DFT results

When the (11-20) surface of Mn2Co2SiGe [P-6m2] (6.0 Å film) is calculated with DFT-PBEsol, the ⟨dNN⟩ is 2.364 Å, the separation of the film's two opposite outermost atomic planes is 4.445 Å and the minimum nearest-neighbour distance is 2.278 Å.

When a (11-20) slab of ZnInF6 [R-3] (10.5 Å film) is calculated with DFT (r2SCAN), the ⟨dNN⟩ is 1.918 Å, the separation of the film's two opposite outermost atomic planes is 11.36 Å and the minimum nearest-neighbour distance is 1.778 Å.